DFT results

formula & space group & method & unscreened free-electron (Drude) plasma energy [eV] & minimum unscreened plasma energy over polarizations [eV] & lowest volume plasmon energy E$_p$ [eV] & plasmonic quality factor −ε$_1$/ε$_2$ at 633 nm & percentage of solar radiation absorbed by an opaque slab [%] & visible transmittance T$_{vis}$ at a film thickness of 10 nm [%] \\
\hline
Ca2ZrPt4Ga3 & P-4m2 & r2SCAN meta-GGA & 2.82 & 1.90 & 13.38 & 0.32 & 42 & 30 \\